When a 2D slab of triclinic Te2O3F2 (P-1, No. 2) (1 ML) is calculated with r²SCAN+rVV10, the cleavage energy is 0.58 J/m². We ran r²SCAN+D3(BJ) on a 2D slab of monoclinic ZrS2I2 (C2/m, No. 12) (4-layer-thick film) and found that its cleavage energy is 0.21 J/m². When a 2D slab of hexagonal LaHBr2 (P6_3/mmc, No. 194) (2-layer-thick film) is calculated with HSE06+D3, the cleavage energy is 0.17 J/m². We ran r²SCAN+D3(BJ) on a 2D slab of triclinic GaS2 (P-1, No. 2) (2-layer-thick film) and found that its cleavage energy is 0.30 J/m².